Q: What does HSE06 give for D019 SnFe$_{3}$ (ε = +1% along [1-100], all other strain components zero)?
A: The computed energy gap is 0.00 eV.

Task: estimate the HSE06 result for ordered Sc$_{0.625}$Ga$_{0.375}$N (Pmmm) (in the Sc$_{5}$In$_{3}$N$_{8}$ lattice).
Answer: computed energy gap 1.88 eV